cubic boron antimonide(110) slab, 9.2 Å film by vdW-DF-cx → electron affinity χ 4.65 eV
ZrTa4C5 (No. 12), neutral interstitial oxygen atom, 30-atom cell, from the pure elements by DFT (PBEsol) → ΔEf 1.56 eV
Ge4S2SeTe (Pm) by DFT-LDA → volume per atom 21.3 Å³/atom
Sc2SbAsSe4Te2 (No. 6) by PBE+D3(BJ) → volume per atom 25.2 Å³/atom
Na2Nb4O11 (C2/m) by DFT (PBEsol) → unit cell dimension a 16.03 Å, lattice constant b 3.772 Å, c 11.13 Å
RhCo(100) slab (No. 12), 8.3 Å film by DFT (PBEsol) → magnetization M 1.24 μB per atom
K2PtC2(11-20) slab (No. 164), 7.6 Å film by DFT-LDA → electron affinity χ 2.24 eV
monoclinic LaTaO4 (P21/c) by DFT (PBEsol) → calculated largest gap near EF 3.425 eV, calculated E_gap (HOMO-LUMO) 3.425 eV
CdCl2 (R-3m), sheet, 1 layer by PBE+D3(BJ) → formation energy from the elements -1.16 eV per atom
Ba2BiNbO6 (I4/m) by SevenNet-0+D3(BJ) (machine-learned potential) → volume per atom 16.0 Å³/atom
Ta4Nb4C7P (No. 44) by PET-OMat-S (machine-learned potential) → formation energy from the elements -0.21 eV per atom
ZrSnS2Se2 (Pm), sheet, 2 layers by optB88-vdW (remark: doubtful) → E_vac − EF 6.11 eV